Calculated properties

| Crystal | Case | Method | Remark | d_min(Gd–N), q = +2 [Å] | Displacement of Gd from the lattice site in charge state +2 [Å] | d_min(Gd–N), q = +1 [Å] | Displacement of Gd from the lattice site in charge state +1 [Å] |
|---|---|---|---|---|---|---|---|
| orthorhombic Ta3N5 | Gd atom occupying a Ta lattice site, Wyckoff position 4c, coordinated by 6 N at an average distance of 2.08 Å | r2SCAN | this charge state isn't settled | 2.30 | 0.30 | 2.28 | 0.25 |